According to MACE-MPA-0 (machine-learned potential), Rb4ICl7 (Amm2) (remark: doubtful: the cell and its end members may not have kept one structure) has an enthalpy of mixing ΔH<sub>mix</sub> from the I4/mmm end members RbCl<sub>2</sub> and RbI<sub>2</sub> of 28.20 meV per atom.